DFT results

1. triclinic Cu$_{4}$Pd$_{7}$Ni in P$\bar{1}$: DFT-r2SCAN formation energy from the elements -0.06 eV atom⁻¹
2. rhombohedral ZnPt$_{4}$Ti$_{2}$Mg in R$\bar{3}$m: DFT-r2SCAN formation energy from the elements -0.87 eV atom⁻¹
3. Tl2CaIrO6 in P21/c: DFT-r2SCAN formation energy from the elements -1.33 eV atom⁻¹
4. orthorhombic In$_{6}$ZrSc$_{5}$ in Immm: DFT-r2SCAN formation energy from the elements -0.53 eV atom⁻¹
5. CuAu2F12 in C2/c: DFT-r2SCAN formation energy from the elements -1.18 eV atom⁻¹
6. monoclinic Sr$_{6}$TeSe$_{3}$S$_{2}$ in C2/m: r2SCAN+rVV10 formation energy from the elements -2.33 eV atom⁻¹
7. monoclinic Au$_{6}$AgHf in C2/m: DFT-r2SCAN formation energy from the elements -0.27 eV atom⁻¹
8. monoclinic NpUBa$_{2}$O$_{6}$ in C2/m: r2SCAN+U formation energy from the elements -3.44 eV atom⁻¹
9. rhombohedral HgAg$_{2}$CaCl$_{6}$ in R3: r2SCAN+rVV10 formation energy from the elements -1.33 eV atom⁻¹
10. CaLa3S4 in Cmmm: DFT-r2SCAN formation energy from the elements -2.41 eV atom⁻¹
11. monoclinic PuAuBr$_{4}$ in C2/c: r2SCAN+rVV10 formation energy from the elements -1.22 eV atom⁻¹
12. tetragonal Ga$_{2}$TiHf in P4/mmm: DFT-r2SCAN formation energy from the elements -0.48 eV atom⁻¹